r2SCAN+rVV10 run on clean (111) surface of copper, surface Cu atom (bonded to H and 9 Cu, and to Si of the adsorbate; 0.1 Å above the adsorbate-free surface's top heavy atom; one of 2 alike) beside intact adsorbed (di-sec-butylamino)silane, coverage 1.14 per nm² finished: interatomic distance between bonded Cu and H atoms = 1.62 Å, Cu-Cu bond length (min) = 2.51 Å, length of the longest copper–copper bond = 2.58 Å, Cu–Si(ads) bond length = 2.37 Å